{"compound": "hcp nickel", "space_group": "#194", "system": "biaxially strained by -1.5% in the (0001) plane", "method": "GGA-PBEsol", "net moment [μB/atom]": 0.63, "expt.": "unstrained Ni (Fm-3m): saturation moment per atom 0.604 μB (extrapolated to 0 K)"}